First-principles data

RPBE//r2SCAN+rVV10 gives the removal of one surface atom as H2O(g) on restructured hexagonal La2O3(0001) surface, hydroxylated with OH groups, onto which 3.3 HCl per nm² have been adsorbed (periodic surface cell, 1.20 nm² in area) (remark: not checked against measurements; a rebuilt layer, which a real surface needn't reach; an upper bound) a ΔE_removal at the most favorable site found, with any ligands drawn from the surface of 0.91 eV.

rev-vdW-DF2//r2SCAN+rVV10 gives the removal of one surface atom as H2O(g) on hydroxylated monoclinic HfO2(-111), with 2.3 terminal OH and 2.3 bridging OH per nm², after adsorbing 3.1 HF per nm² (1.31 nm² cell) (remark: not checked against measurements; an upper bound) a ΔE_removal at the most favorable site found, with any ligands drawn from the surface of 1.01 eV.

rev-vdW-DF2//r2SCAN+rVV10 gives the removal of one surface atom as GaF3(g) on initially clean amorphous InGaZnO4 after adsorption of 7.7 HF/nm² (periodic surface cell, 1.16 nm² in area) (remark: not checked against measurements; a rebuilt layer, which a real surface needn't reach; an upper bound; one patch of a glass that a learned potential made) a ΔE_removal at the most favorable site found, with any ligands drawn from the surface of 3.31 eV.

r2SCAN+rVV10 predicts that the removal of one surface atom as SiCl(g) on HCl adsorbed on clean Si(100)-p(2×2) with tilted dimers, 3.4 molecules nm⁻² (periodic surface cell, 1.18 nm² in area) (remark: not checked against measurements; an upper bound) has a ΔE_removal at the most favorable site found, with any ligands drawn from the surface of 6.30 eV.

r2SCAN+rVV10 predicts that the removal of one surface atom as SiF3(g) on initially bare Si0.5Ge0.5(100), with buckled dimers (p(2×2)), after adsorbing 9.8 F per nm² (1.23 nm² cell) (remark: not checked against measurements; a rebuilt layer, which a real surface needn't reach; an upper bound; one random arrangement of the alloy) has a ΔE_removal at the most favorable site found, with any ligands drawn from the surface of 2.89 eV.

r2SCAN+rVV10 predicts that the removal of one surface atom as H2O(g) on silanol-terminated alpha-quartz SiO2 (0001) surface (9.7 geminal OH/nm²) after a HCl uptake of 1.4 molecules/nm² (periodic surface cell, 1.44 nm² in area) (remark: not checked against measurements; an upper bound) has a ΔE_removal at the most favorable site found, with any ligands drawn from the surface of 0.85 eV.

RPBE//r2SCAN+rVV10 predicts that the removal of one surface atom as ZnF2(g) on restructured fluorinated (10-10)-oriented wurtzite ZnO surface with F, after exchanging 3.0 × 10¹⁴ O atoms/cm² for 2 F apiece (periodic surface cell, 1.34 nm² in area) (remark: not checked against measurements; a rebuilt layer, which a real surface needn't reach; an upper bound) has a ΔE_removal at the most favorable site found, with any ligands drawn from the surface of 1.59 eV.

r2SCAN+rVV10 gives the removal of one surface atom as InBr3(g) on initially bare bixbyite In2O3(111) surface at an adsorbed HBr coverage of 5.1 nm⁻² (periodic surface cell, 1.78 nm² in area) (remark: not checked against measurements; a rebuilt layer, which a real surface needn't reach; an upper bound) a ΔE_removal at the most favorable site found, with any ligands drawn from the surface of 2.69 eV.

RPBE//r2SCAN+rVV10 gives the removal of one surface atom as PtCl2(g) on initially unpassivated platinum (111) surface with chlorine adsorbed to an areal density of 11.2 atoms/nm² (periodic surface cell, 0.80 nm² in area) (remark: not checked against measurements; a rebuilt layer, which a real surface needn't reach; an upper bound) a ΔE_removal at the most favorable site found, with any ligands drawn from the surface of 1.08 eV.

RPBE//r2SCAN+rVV10 gives the removal of one surface atom as Ag(g) on initially unpassivated silver (100) surface with chlorine adsorbed to an areal density of 3.0 atoms/nm² (periodic surface cell, 1.33 nm² in area) (remark: not checked against measurements; an upper bound) a ΔE_removal at the most favorable site found, with any ligands drawn from the surface of 2.07 eV.

HSE06//r2SCAN+rVV10 gives the removal of one surface atom as AlBr3(g) on hydroxylated α-Al2O3(0001), with 15.3 bridging OH per nm², after replacing 5.1 OH per nm² by Br (1.37 nm² cell) (remark: not checked against measurements; a rebuilt layer, which a real surface needn't reach; an upper bound) a ΔE_removal at the most favorable site found, with any ligands drawn from the surface of 2.38 eV.

HSE06//r2SCAN+rVV10 predicts that the removal of one surface atom as NH3(g) on initially clean β-Si3N4(10-10) surface after adsorption of 6.8 HF molecules per nm² (periodic surface cell, 1.32 nm² in area) (remark: not checked against measurements; a rebuilt layer, which a real surface needn't reach; an upper bound) has a ΔE_removal at the most favorable site found, with any ligands drawn from the surface of 0.39 eV.

HSE06//r2SCAN+rVV10 gives the removal of one surface atom as AlF3(g) on AlN(10-10), with one OH on each top Al and one H on each top N, after replacing 6.5 OH per nm² by F (periodic surface cell, 0.93 nm² in area) (remark: not checked against measurements; an upper bound; the starting surface has a lower form) a ΔE_removal at the most favorable site found, with any ligands drawn from the surface of 7.20 eV.

rev-vdW-DF2//r2SCAN+rVV10 gives the removal of one surface atom as TaCl(g) on Cl/c-TaN(100) (cubic phase) with 10.4 Cl atoms nm⁻² adsorbed on the originally clean surface (periodic surface cell, 0.77 nm² in area) (remark: not checked against measurements; a rebuilt layer, which a real surface needn't reach; an upper bound; r2SCAN+rVV10's magnetism here may be an artefact; the slab may be too thin; the starting surface has a lower form) a ΔE_removal at the most favorable site found, with any ligands drawn from the surface of 7.59 eV.

rev-vdW-DF2//r2SCAN+rVV10 predicts that the removal of one surface atom as CF4(g) on initially bare diamond(100), with symmetric dimers (2×1), after adsorbing 11.9 F per nm² (1.01 nm² cell) (remark: not checked against measurements; an upper bound; r2SCAN+rVV10's magnetism here may be an artefact) has a ΔE_removal at the most favorable site found, with any ligands drawn from the surface of 7.35 eV.

RPBE//r2SCAN+rVV10 predicts that the removal of one surface atom as GeF2(g) on bare buckled-dimer Ge(100), p(2×2) cell, following fluorine adsorption to 15.6 × 10¹⁴ cm⁻² (periodic surface cell, 1.28 nm² in area) (remark: not checked against measurements; a rebuilt layer, which a real surface needn't reach; an upper bound) has a ΔE_removal at the most favorable site found, with any ligands drawn from the surface of -0.09 eV.